Ta2AlC (R3m), neutral C vacancy, 28-atom cell by r²SCAN+SOC → density of states within about 0.4 eV of the Fermi energy 0.302 states/eV per atom
tetragonal Ca1 Ir1 Sn1 (P4/nmm) by DFT (PBEsol) → density of states within about 0.2 eV of the Fermi energy 0.486 states/eV per atom, shear modulus (VRH average) 36.58 GPa, isotropic Young's modulus in the Voigt–Reuss–Hill (VRH) scheme 93.88 GPa, C11 147.2 GPa, C12 51.13 GPa, C13 38.81 GPa